- rock-salt ZrN (space group Fm-3m), +1.5% uniaxial strain along [110], other dimensions held: vdW-DF2 DOS near EF (about ±0.2 eV) 0.380 states/eV per atom, ⟨vF⟩ 9.138 10⁵ m/s, E_strain 3.192 meV per atom, uniaxial stress (tension positive) 5.221 GPa
- rock salt calcium monoselenide (space group Fm-3m): PBEsol hole effective mass (harmonic mean over directions) 0.377 m_0, modulus of rigidity (Hill average) 34.62 GPa, polycrystalline Young's modulus (Hill) 85.00 GPa, elastic stiffness constant C11 118.3 GPa, elastic stiffness constant C12 18.84 GPa